DFT results

crystal; space group; system; functional; E_strain [meV/atom]; shearing stress [GPa]
orthorhombic WMo; #65; shear strain of +3% between the [100] and [001] directions; EAM (force field); 5.934; 4.009